With harmonic transition-state theory on RPBE//rev-vdW-DF2, we obtain for C2H4* → CH2CH* + H* on Ir(111) already carrying 3.9 × 10¹⁴ C adatoms/cm² (in-plane cell area 1.03 nm²) (remark: the layer rearranges into a lower form than its reference; the search may have missed a lower arrangement of the layer) a log10 of the reverse reaction rate per site in s⁻¹ at unit coverages and 300 °C of 9.9.